DFT results

- trigonal HgCdSTe (space group P3m1, #156): DFT-PBE atomic volume 31.4 Å³/atom
- cubic TiZrSr2O6 (space group Fm-3m, #225): DFT-PBEsol atomic volume 12.9 Å³/atom